Calculations on wurtzite GaN with Sc on 50% of the cation sites ((0001) film at +3% biaxial strain, one quasi-random Ga24Sc24N48 cell, uniform polarization reversal through the layered hexagonal structure) with GGA-PBEsol (remark: not checked against measurements) yield a barrier height for polarization switching of 49.0 meV per formula unit and an energy difference between the reversed and initial states at fixed dopant positions of 1.9 meV per formula unit.
With HISS, we obtain for an O2 molecule at an interstitial site in amorphous InGaZnO with an In:Ga:Zn ratio of 4:2:3 (at a site beside a void where it rests at charge -1 as a superoxide ion, with O bonded to Zn at 2.10 Å, Zn at 2.17 Å, and O bonded to Zn at 2.05 Å, Zn at 2.48 Å, Fermi level at the conduction band minimum, against O2 gas) (remark: a learned potential made the glass; not checked against measurements, and a related check on crystals missed; without dispersion; one site in one model; includes a lasting rearrangement of the glass) an E^f (q = -1) of 0.20 eV.
With HSE06 hybrid DFT, we obtain for interstitial O in non-crystalline InGaZnO4 (site forming a peroxide in charge state 0, one O bonded to Ga (1.91 Å) and In (2.13 Å), the other to two In (2.19 and 2.33 Å), Fermi level at the CBM, relative to ½O2) (remark: a learned potential made the glass; not checked against measurements, and a related check on crystals missed; one site in one model; includes a lasting rearrangement of the glass) an E^f (q = -2) of -1.07 eV.
Calculations on the reaction TiCpNCl2* → TiNCl2* + (Cp)* on N/Ti-terminated TiN(100) with r²SCAN+rVV10//rev-vdW-DF2 (remark: this method puts whole depositions too far uphill) yield a reaction energy relative to isolated adsorbed species, without coadsorbate interactions of -0.18 eV.